First-principles data

Task: estimate the optB88-vdW//rev-vdW-DF2 result for CH3CH(CH3)OH* → CH3CH(CH3)O* + H* on Mo(110) precovered with 5.3 Br/nm² (A = 1.12 nm²) (remark: the same calculation in rev-vdW-DF2 missed its lab check on clean surfaces' barriers; the layer rearranges into a higher form than its reference, and a lower one may exist).
Answer: energy barrier for the surface reaction from the adsorbed initial state 0.52 eV